We ran PBEsol+DMFT on B2 Ba2 Co1 O6 (space group R-3m, No. 166) and found that its largest local d moment surviving at long times in the paramagnet is 2.879 μB and its maximum short-time (τ = 0) d-shell moment is 2.900 μB. We ran PET-OMat-S (machine-learned potential) on Ni4 Sn1 (space group R-3m, No. 166) (remark: without LO-TO splitting) and found that its maximum zone-center phonon frequency (no LO-TO splitting) is 256 cm^-1. We ran HSE on K2Al3 (space group I4/mmm) (on the lattice of K2In3) and found that its calculated bandgap energy is 0.49 eV. When As2 Hf1 Mn2 (space group I4/mmm, No. 139) (-1% biaxial strain in the (110) plane) is calculated with r²SCAN, the electronic density of states near the Fermi level (within about 0.2 eV) is 0.710 states/eV per atom, the total energy per atom referenced to zero strain is 2.075 meV/atom and the mean biaxial stress (tension positive) is -2.425 GPa. When Co3 Zn4 (space group R-3m, No. 166) is calculated with PBEsol+SOC, the largest on-site spin moment is 1.680 μB and the largest absolute orbital contribution to an atom's magnetic moment is 0.093 μB. We ran GGA-PBEsol on Cu2 O3 Sr1 (space group Pmmn, No. 59) and found that its a-axis length is 3.922 Å, its b-axis lattice constant is 11.44 Å, its cell parameter along the c axis is 3.500 Å, its calculated density is 5.559 g/cc, its average nearest-neighbour interatomic distance is 2.007 Å and its min. Cu–1NN distance is 1.885 Å. We ran PET-OMat-S (machine-learned potential) on Ni7 Pt3 (space group Amm2, No. 38) and found that its E_f is -0.06 eV/atom. In experiments on Pt0.3Ni0.7 (alloy, Fm-3m), the formation enthalpy is -0.08096 eV/atom (298 K, solid solution, from solid Pt and Ni). When TiMnPt2 (space group P4/mmm) is calculated with RPA@PBEsol (remark: doubtful: it includes the strain energy of another functional's geometry), the E_f is -0.79 eV/atom. When Cs1 Nb1 O4 Rb2 (space group Ama2, No. 40) is calculated with HSE (remark: doubtful: it includes the strain energy of another functional's geometry), the E − E(I-42m ordering) is 18.24 meV/atom. We ran r²SCAN on BaSeCl (space group C2/m) and found that its calculated density is 4.471 g/cc, its average nearest-neighbour interatomic distance is 2.842 Å, its a-axis length is 6.827 Å, its b-axis lattice constant is 6.826 Å, its cell parameter along the c axis is 8.214 Å and its β (conventional cell) is 102.3 °. We ran r²SCAN on As1 H1 Sr1 Zn1 (space group R-3m, No. 166) and found that its average volume per atom is 19.8 A^3/atom. When Ag2 Cu1 Ga2 (space group I4mm, No. 107) is calculated with GGA-PBEsol, the average volume per atom is 15.4 A^3/atom. When Ba2 Nb5 O9 (space group P4/mmm, No. 123) (+1.5% biaxial strain in the (100) plane) is calculated with SevenNet-l3i5 (machine-learned potential), the total energy per atom referenced to zero strain is 6.560 meV/atom and the mean biaxial stress (tension positive) is 4.878 GPa. We ran HSE on Al4 In2 P5 Sb1 (space group P3m1, No. 156) (+1% biaxial strain in the (10-10) plane) and found that its cell parameter along the c axis is 20.07 Å, its calculated density is 3.570 g/cc, its average nearest-neighbour interatomic distance is 2.432 Å, its min. P–1NN distance is 2.370 Å, its maximum first-shell P–neighbour separation r_max is 2.559 Å and its εzz (z normal to the (10-10) plane) is -0.668 %. When Ba1 Sn2 Te3 (space group P-3m1, No. 164) is calculated with PET-MAD-S 1.6 (machine-learned potential), the E_f is -0.85 eV/atom. We ran rVV10 on C8H18N2Te4 (space group C2/m, No. 12) and found that its average volume per atom is 13.4 A^3/atom.